DFT results

NH2/NH-terminated β-Si3N4(0001) (6.0 NH2 nm⁻², 6.0 NH nm⁻²), band of the C-C stretch of CH2 bonded to C and Si (mixed with the C-C stretch of CH3 bonded to C; rock of CH3 bonded to C; the lower in wavenumber of 2 such; one mode per cell) at the reacting site after the step N-H* + Si(nPr)(OMe)3 → N-Si(nPr)(OMe)2* + MeOH, 1.5 nm² surface cell
functional: rev-vdW-DF2
remark: such values missed their lab check in r2SCAN+rVV10; the product may have lower forms
harmonic wavenumber: 883 cm-1

α-cristobalite SiO2(101) surface with 4.9 single silanol groups per nm², loss peak (mostly the O-H stretch of weakly hydrogen-bonded OH bonded to Si) in the infrared difference spectrum (after less before, reacting groups only, field normal to the surface, 20 cm-1 line width) of the step Ge-O-H* + HfCl4 → Ge-O-HfCl3* + HCl (earlier: GeCl4 binds at O-H and loses Cl as HCl, then H2O replaces the grafted group's Cl with OH, releasing HCl (three times)), 1.6 nm² surface cell
functional: r2SCAN+rVV10
remark: such values missed their lab check in r2SCAN+rVV10; the product may have lower forms
harmonic wavenumber: 3694 cm-1

a-InGaZnO4 (6.9 OH/nm²), band of the scissor of SiH2 bonded to N and O (mixed with the C-C stretch of CH3 bonded to C; one mode per cell) at the reacting site before the step O-SiH2(NEt2)* + H2O → O-SiH2(OH)* + HNEt2 (earlier: SiH2(NEt2)2 binds at O-H and loses NEt2 as HNEt2), 1.2 nm² surface cell
functional: rev-vdW-DF2
remark: such values missed their lab check in r2SCAN+rVV10; one small patch, and a learned potential made the glass
harmonic wavenumber: 889 cm-1

zinc selenide (ZnSe), H interstitial (H_i), charge -1, C2v symmetry, local vibrational mode: the 3rd highest of 3, a bend or wag of H across its bonds to Zn and Zn
functional: PBEsol at r2SCAN's lattice
remark: the structure may be metastable in r2SCAN
harmonic wavenumber (64-site cell, one k-point): 707 cm-1